DFT results

formula; symmetry; system; method; remark; result
Li2HfO3; C2/c, No. 15; -; PBE; -; average distance from the Hf site to its 6 nearest neighbors 2.090 Å
ordered Sn0.5Ge0.5Se; Cm, No. 8; -; B3PW91; doubtful: the step to a band edge, which was taken from another method's bands, may not hold here; calculated VBM–CBM gap 0.30 eV
AlB3As4; P-43m, No. 215; -; PET-OMAD-S (machine-learned potential); -; lowest optical phonon frequency at Γ (imaginary shown as negative) 128.4 1/cm
W; Im-3m, No. 229; -1% biaxial strain in the (110) plane; SevenNet-l3i5 (machine-learned potential); -; "energy relative to the unstrained structure 4.041 meV per atom; average in-plane stress (tensile positive) -4.044 GPa"